Calculated properties

Crystal & Symmetry & Case & Method & Remark & Defect formation energy [eV] \\
\hline
Ca$_2$Cu$_3$Ga$_4$Zn & P$\bar{4}$m2, no. 115 & neutral Zn$_{\mathrm{Ga}}$ (site 1 of 3), 30-atom cell, from the pure elements & DFT-PBEsol & - & 0.41 \\
Ga$_2$Ir$_4$MgSc & P4/mmm, no. 123 & neutral Ga$_{\mathrm{Mg}}$, 32-atom cell, from the pure elements & optB88-vdW & doubtful: it includes the strain energy of another functional's geometry & -0.21 \\
MnSe$_4$Sn & - & neutral v$_{\mathrm{Se}}$ (next to 1 Mn and 2 Sn) in a sheet, 36-atom cell, from the pure elements & DFT-PBEsol & - & 0.82 \\
PtTaTe$_5$ & P2$_1$/m, no. 11 & neutral Ta$_{\mathrm{i}}$, 28-atom cell, from the pure elements & BEEF-vdW & doubtful: it includes the strain energy of another functional's geometry & 2.49 \\